DFT results

Within the study of doping limits (r2SCAN, against HSE06's band edges), CdZn4S5 [P3m1] is found to have a n-type doping limit below the conduction-band bottom of 0.17 eV.

LiAgGa₂ [P4/mmm, no. 123] was studied in r2SCAN+rVV10, where its shear modulus equals 27 GPa and its Young's modulus equals 72 GPa.

the MnAl₅(112̄3) surface [R3̄c, no. 167] was studied in r²SCAN, where its surface energy equals 1.09 J/m².

Within r2SCAN+rVV10, NbBr2 [C2/m] is found to have an exfoliation energy of 11.1 meV/Å².

Within HSE, Cu₈TiSn₃S₁₂ [P1, no. 1] is found to have a volume of 20.0 Å³ per atom.

Within an optimally tuned hybrid (PBE-based), layered perovskite distrontium titanate is found to have a tuned share of exact exchange at short range of 23.1 % and a spread of the Wannier function that it's tuned on of 1.34 Å².

the hexagonal hafnium diboride(101̄1) surface was studied in RPBE, where its adsorption energy of N by RPBE equals -1.38 eV.

The (02-1) surface of Mn3Fe9Co [P1] was studied in r²SCAN, where its surface energy equals 2.47 J/m².

Mg2Pb2As3P [C2] was studied in r2SCAN+rVV10, where its volume equals 28.1 Å³ per atom.

TiMoB₂ [Amm2, no. 38] was studied in r2SCAN+rVV10, where its volume equals 10.2 Å³ per atom.

Within r²SCAN, cadmium metagermanate [C2/c, no. 15] is found to have an elongation of the equilibrium shape of 1.24, a flatness of the equilibrium shape of 1.21, a share of the equilibrium shape on its main form of face of 46 %, a mean surface energy of the equilibrium shape of 0.83 J/m², a formation energy of a 5 nm particle of -1.549 eV per atom and a sphericity of the equilibrium shape of 0.885.

Within r2SCAN+rVV10, B₈O [Cm, no. 8] is found to have a net magnetic moment of 0.00 μB per atom.

the CaSn₃O₄(101̄0) surface [P6̄2c, no. 190] was studied in r²SCAN (remark: perhaps lowered by a distortion), where its surface energy equals 0.65 J/m².

La₃AgSnS₇ [P6₃, no. 173] was studied in r2SCAN+rVV10, where its net magnetic moment equals 0.00 μB per atom.

Within r²SCAN, CaPtCu₄ [Cmmm, no. 65] is found to have a formation energy of -0.35 eV per atom.

Y₃Pd₂Au₃ [P4/mmm, no. 123] was studied in r²SCAN, where its shear modulus equals 34 GPa and its Young's modulus equals 91 GPa.